First-principles data

Mn5ZnGa4 (P4/mmm), (101) surface, 7.9 Å film by HSE06 -> calculated energy gap 0.00 eV